## dissociation step *SiBr3CH3 → *SiBr3 + *CH3 on the (110) facet of W
RPBE//rev-vdW-DF2 results
remark: not checked against measurements
reaction energy at infinite separation of the adsorbed species: -1.55 eV